DFT results

Formula; Space group; System; Functional; Remark; Result
In-Ga-Zn oxide (amorphous, 3:1:2 metal atomic ratio); -; "O atom (neighbours Zn at 2.04 Å (which has 5 O), Zn at 2.05 Å (5 O), In at 2.12 Å (3 O), In at 2.20 Å (6 O); 2.85 Å from the defect) at an O vacancy holding one H (charge 0; as H on metal; the missing O was bonded to 3 In; nearest metals In at 2.0 Å, In at 2.2 Å, In at 2.4 Å, Zn at 3.4 Å and Zn at 3.5 Å)"; HSE06 on r2SCAN geometries; "not checked against measurements; a learned potential made the glass; it may ionize in a larger cell; this form is never the stable one in HSE06"; "¹⁷O isotropic hyperfine coupling constant -49.9 MHz; principal ¹⁷O hyperfine coupling constant of smallest magnitude -40.3 MHz; ¹⁷O hyperfine tensor eigenvalue of second-largest magnitude -40.8 MHz; principal ¹⁷O hyperfine coupling constant of largest magnitude -68.5 MHz"
hydroxylated α-cristobalite SiO₂(101) (single silanols, 4.9 OH/nm²); -; band of the wag of CH2 bonded to two C (one mode per cell) at the reacting site after the step O-H* + Si(nPr)Cl3 → O-Si(nPr)Cl2* + HCl, 1.6 nm² cell; DFT-PBEsol; "not checked against measurements; the product may have lower forms"; IR intensity per cell from the dynamic dipole normal to the surface 0.2 km/mol
intermediate in the aqueous cleavage of the Si-C bond of Si(OH)3-CH2NH2 (a cluster model of a low-k film, as made or after a plasma) by HF2⁻; -; "3 further explicit waters, etchant at 1 mol/L, associative path; at this point: adduct"; ωB97M-V/SMD//B3LYP-D4; -; "Wiberg index of the scissile Si–C bond to the leaving group 0.69; net atomic charge of the silicon centre from intrinsic atomic orbitals 1.82 e; partial charge on the leaving carbon from intrinsic atomic orbital analysis -0.59 e; Si-F Wiberg bond order (new bond) 0.41"
reaction MoCp(CO)2(NO)* → Mo(cyclo[CCHCHCHCH])(CO)2(NO)* + H* on Mo(111); -; -; harmonic transition-state theory on r2SCAN+rVV10//rev-vdW-DF2; "the same calculation in rev-vdW-DF2 missed its lab check on barriers; the barrier may be too low, as DFT didn't follow the whole path; it probably has a faster way to split"; "log10 of the forward rate constant in s⁻¹ at 200 °C 3.6; log10 of the forward rate constant in s⁻¹ at 300 °C 5.4; log10 of the forward rate constant in s⁻¹ at 400 °C 6.7; log₁₀(k_−1/s⁻¹), reverse step, per site with θ = 1 for each reacting adsorbate, T = 300 °C 8.9; log10 γ at 300 °C, γ = reaction probability per gas-surface collision 0.0"
Ru; P6₃/mmc; close-packed ledges of alternating A and B character on the (0001) surface plane, unreconstructed, one layer high, from the vicinal (01-16) surface with terraces 7.0 Å wide, mean of two alternating steps; r2SCAN+rVV10 on rescaled PBEsol geometries; such dipoles came out smaller than the few measured ones; step dipole moment per repeat unit (positive when it reduces the work function) 0.207 D
amorphous SiOCN containing 11 atomic percent hydrogen (modeled as Si₄₀O₄₀N₁₈C₁₀H₁₄); -; one HCl molecule, at one cell's lowest site, centred 3.17 Å from the nearest atom of the undisturbed glass, closest contact H to N 1.87 Å, at rest; r2SCAN+rVV10; "the glass is a bond-switching model; for the intact gas, which may also react with the glass"; "ω_harm of the guest (highest mode, fixed host) 2320 cm^-1; ω_harm of the guest (2nd highest mode, fixed host) 630 cm^-1; 3rd highest guest harmonic frequency in the frozen-host approximation 600 cm^-1; guest harm. vib. freq. (4th highest, glass fixed) 100 cm^-1; guest harm. vib. freq. (5th highest, glass fixed) 50 cm^-1; guest harm. vib. freq. (6th highest, glass fixed) 40 cm^-1"
P4mm PbTiO₃(001) ferroelectric capacitor with SrO-terminated SrMoO₃(001) top and bottom electrodes in short circuit; -; 17 cation planes thick, ending in TiO2, cubic perovskite SrMoO3 strained to fit the film, abrupt single-domain model; r2SCAN+rVV10; "not checked against measurements; sensitive to the k-mesh; carriers spilled into the film in r2SCAN+rVV10, so barriers and fields reflect a pinned band edge, not the interface"; E_z in the film (+z along the out-of-plane polarization) -3.5 MV/cm
reaction Ir(MeCp)(chd)* → Ir(cyclo[CH2CHCHCHCHCH])(MeCp)* + H* on Ir(111) precovered with 5.6 NH per nm²; -; 1.61 nm² cell, chd: 1,3-cyclohexadiene; RPBE//rev-vdW-DF2; "the layer has a lower arrangement that the search missed; the search may have missed a lower arrangement of the layer; the reactant is unbound in this method, so this means little"; intrinsic activation energy of the surface step, from the adsorbed reactant 1.63 eV
monoclinic O₂Zr; -; O self-interstitial, charge +1, spin 1/2, about C1 symmetry, nucleus: Zr with 8 O at 2.05 to 2.79 Å, 2.79 Å from the atom with the most spin; DD-PBE0 on HSE06 geometries; "this charge is never the stable one; the isotropic part lacks core polarization"; ⁹¹Zr anisotropic hyperfine coupling constant b (A∥ = a + 2b) -2.18 MHz
AlClI₂* → AlClI* + I* on Al/Sc-terminated Al₃Sc(111); -; -; RPBE//rev-vdW-DF2; this method puts whole depositions too far uphill; reaction energy with each species adsorbed separately -0.26 eV
Si(001)-(2×1):Cl with rebonded SB steps; -; "reaction SiH4(g) + Cl* → H* + SiH3Cl(g) (exchange with a surface group; the two bonds swap partners) at a surface Si atom that is rebonded to a step, 4.73 nm² cell"; transition-state theory on ωB97M-V//r2SCAN+rVV10 with a CCSD(T) cluster correction; not checked against measurements; lg(k/s⁻¹), adsorbed state → TS, at 800 °C 3.5
a free-standing (100) film of 6 cation layers cut from polar orthorhombic (Pca21) ZrO2; -; polar axis c, 1×2 cell, bare, doped with 1 Sr for Zr and 1 O vacancy per 51 Å² cell, dopants in the middle layers; r2SCAN+rVV10; "not checked against measurements; the doped film is only metastable"; "average ECN of Sr 6.2; avg. bond length (Sr) 2.409 Å; mean Bader charge q_B of strontium 1.59 e; distance from the O vacancy to the nearest Sr atom 1.89 Å; average change in the vectors between bonded atoms far from any dopant 0.12 Å"